L21 MgNi2Sb
functional: DFT (PBEsol)
calculated band gap: 0.00 eV

MgCd2O3 in Cmcm
functional: hybrid DFT (HSE06)
calculated band gap: 1.70 eV